Simulation summary

optB88-vdW//rev-vdW-DF2 run on *SiH4 → *SiH3 + *H on Mo(110) predosed with bromine to 6.2 atoms nm⁻², 1.12 nm² cell (remark: the same calculation in rev-vdW-DF2 missed its lab check on clean surfaces' barriers; the clean surface's value is doubtful) finished: transition-state destabilization relative to the clean surface, both energies referenced to the gas (positive = less stable) = 1.27 eV
optB88-vdW//rev-vdW-DF2 run on dissociation of adsorbed MoO(NH)Cl into adsorbed MoO(NH) and Cl on Mo/N-terminated β-Mo2N(001) (remark: the same calculation in rev-vdW-DF2 missed its lab check; the program warned about an electronic state) finished: ETS − EIS, with the adsorbed reactant as initial state = 0.29 eV
scalar-relativistic r²SCAN run on isolated neutral Ag–Ag atom pair, lowest electronic state found finished: highest occupied one-electron energy level at an internuclear separation of 2.4 Å = -5.23 eV
r²SCAN ΔSCF on r²SCAN+rVV10 geometries run on hydroxylated (-111) surface of monoclinic ZrO2 with 4.5 bridging OH groups per nm², C atom (bonded to 3 F and C; one of 2 alike) of intact adsorbed hexafluoroacetylacetone (enol), coverage 0.75 per nm² (remark: its lab check passed, but had no case like this; at best metastable, as a reacted form is lower; a bond of the surface opens) finished: C 1s binding energy (referenced to the vacuum level of the adsorbate-free surface, calibrated to one measured line) = 296.86 eV
r²SCAN+rVV10 run on (0001)-oriented β-Si3N4 with 6.0 NH2 and 6.0 NH surface species per nm², band of the rock of CH3 bonded to C (mixed with the C-C stretch of CH2 bonded to C and Si; skeletal bend at Si bonded to C, two Cl and N; the higher in wavenumber of 2 such; one mode per cell) at the reacting site after the step N-H* + Si(nPr)Cl3 → N-Si(nPr)Cl2* + HCl, 1.5 nm² cell (remark: not checked against measurements; the product may have lower forms) finished: IR intensity per cell with the field normal to the surface = 0.0 km/mol
rev-vdW-DF2 run on adsorbed CH3C(CH2)N on Co(0001) finished: shortest adsorbate-to-substrate C–Co bond distance = 2.01 Å, shortest adsorbate-to-substrate N–Co bond distance = 1.88 Å, longest C-H bond length in the adsorbate = 1.14 Å, maximum C–C bond distance in the adsorbate = 1.50 Å, intramolecular C–N bond length of the adsorbed species = 1.36 Å
r²SCAN + Boltzmann transport with a constant mean free path run on MgCu4In intermetallic in F-43m, #216, r2SCAN structure (remark: this method missed its lab check; the mean Hall coefficient's sign depends on the scattering that is assumed) finished: ordinary Hall coefficient for ωcτ ≪ 1 at 295 K (RH < 0 for electrons) = 0.745 ×10⁻¹⁰ m³/C
DFT (r2SCAN) run on interstitial O2 in amorphous In-Ga-O (In:Ga = 3:1), at a site beside a void where it rests at charge 0 as a triplet O2 molecule, with O bonded to no metal, and O bonded to no metal, Fermi level at the conduction band minimum, against O2 gas (remark: a learned potential made the glass; not checked against measurements, and a related check on crystals missed; without dispersion; one site in one model) finished: formation energy of the defect in the 0 charge state = 0.90 eV, formation energy of the defect in the -1 charge state = 0.75 eV, formation energy of the defect in the -2 charge state = 0.73 eV